DFT results

| compound | case | method | remark | most stable charge state for E<sub>F</sub> at the valence band maximum of orthorhombic Hf<sub>0.5</sub>Zr<sub>0.5</sub>O<sub>2</sub> [e] | lowest-energy charge state with the Fermi level at the conduction-band minimum of orthorhombic Hf<sub>0.5</sub>Zr<sub>0.5</sub>O<sub>2</sub> [e] |
|---|---|---|---|---|---|
| interstitial-type H defect near the interface of an orthorhombic Hf<sub>0.5</sub>Zr<sub>0.5</sub>O<sub>2</sub>(100) layer on non-crystalline Al<sub>2</sub>O<sub>3</sub> | depth 0.2 Å in o-Hf<sub>0.5</sub>Zr<sub>0.5</sub>O<sub>2</sub> (from interface 2), 1 O neighbours at q = +1, 1 Al neighbours at q = -1 | HISS | one site in one model; shallow levels aren't counted; its depth differs with its charge | 1 | -1 |
| O-vacancy–2H complex near the interface of an orthorhombic Hf<sub>0.5</sub>Zr<sub>0.5</sub>O<sub>2</sub>(100) layer on amorphous SiO<sub>2</sub> | offset 5.9 Å from interface no. 1 toward the interior of the orthorhombic Hf<sub>0.5</sub>Zr<sub>0.5</sub>O<sub>2</sub> | TASK | one site in one model; shallow levels aren't counted; the passivant doesn't stay bonded at the defect | 4 | -4 |